formula & theory & remark & insulator density [g/cm³] & insulator's optical permittivity \\
\hline
single-layer WSe2 channel with an Y2Zr2O7 dielectric & r²SCAN & a learned potential made the glass; this method failed its lab check & 5.109 & 4.062 \\
4H-SiC channel with a La0.8Zr0.2O1.6 dielectric & r²SCAN & a learned potential made the glass & 6.028 & 4.279 \\
amorphous Al0.6Ga0.4O1.5 on 4H-SiC & r²SCAN & a learned potential made the glass & 3.702 & 2.876 \\
Si channel with a Si0.4Hf0.6O2 dielectric & r²SCAN & a learned potential made the glass; this method failed its lab check & 5.675 & 3.046 \\
GaN channel with a Ga0.8Tm0.2O1.5 dielectric & r²SCAN & a learned potential made the glass & 5.876 & 3.444 \\
4H-SiC channel with a Ge2Sc2O7 dielectric & r²SCAN & a learned potential made the glass & 3.798 & 3.318 \\
InAs channel with a Be0.7Mg0.3O0.73N0.18 dielectric & r²SCAN & a learned potential made the glass; this method failed its lab check & 2.479 & 2.976 \\
GaN channel with a P0.9Y0.1O2.4 dielectric & r²SCAN & a learned potential made the glass & 2.063 & 2.010 \\
4H-SiC channel with an Er2Ti2O7 dielectric & r²SCAN & a learned potential made the glass & 6.251 & 4.247 \\
GaN channel with a Hf0.5Pr0.5O1.27N0.32 dielectric & r²SCAN & a learned potential made the glass & 7.704 & 4.690 \\
4H-SiC channel with a Hf0.9Si0.1O1.45N0.36 dielectric & r²SCAN & a learned potential made the glass & 8.621 & 4.450 \\
Si channel with a Be0.9Hf0.1O1.1 dielectric & r²SCAN & a learned potential made the glass; this method failed its lab check & 3.712 & 2.912 \\
Si channel with a Ga0.6Ta0.4O1.9 dielectric & r²SCAN & a learned potential made the glass; this method failed its lab check & 5.780 & 3.450 \\
single-layer WSe2 channel with a Si0.7Zr0.3O1.45N0.36 dielectric & r²SCAN & a learned potential made the glass; this method failed its lab check & 3.084 & 2.975 \\
amorphous La0.6Mg0.4O1.3 on GaN & r²SCAN & a learned potential made the glass & 5.202 & 3.801 \\
GaAs channel with a Lu0.8Si0.2O1.6 dielectric & r²SCAN & a learned potential made the glass; this method failed its lab check & 7.930 & 3.351 \\
amorphous Ca2Ga2O5 on 4H-SiC & r²SCAN & a learned potential made the glass & 3.841 & 3.170 \\
amorphous Ge0.7Y0.3O1.85 on GaN & r²SCAN & a learned potential made the glass & 4.260 & 3.025 \\
amorphous Zr1O1.45N0.36 on Ge & r²SCAN & a learned potential made the glass; this method failed its lab check & 5.311 & 5.245 \\
GaSb channel with a Si0.9Al0.1O1.95 dielectric & r²SCAN & a learned potential made the glass; this method failed its lab check & 2.259 & 2.162 \\
single-layer WSe2 channel with an Er0.7Al0.3O0.91N0.39 dielectric & r²SCAN & a learned potential made the glass; this method failed its lab check & 7.489 & 4.172 \\
amorphous Sr0.6Ti0.4O1.02N0.25 on 4H-SiC & r²SCAN & a learned potential made the glass & 3.939 & 3.736 \\
GaN channel with a Hf0.8Zn0.2O1.8 dielectric & r²SCAN & a learned potential made the glass & 8.509 & 4.063 \\
single-layer WSe2 channel with a Hf0.4Ti0.6O2 dielectric & r²SCAN & a learned potential made the glass; this method failed its lab check & 5.607 & 4.509 \\